Simulation summary

Within r2SCAN, TiMoN₂ in P6̄m2, no. 187 (remark: the magnetic order is undecided) is found to have a min(E_non-FM) − E_FM of 0.0 meV per magnetic atom.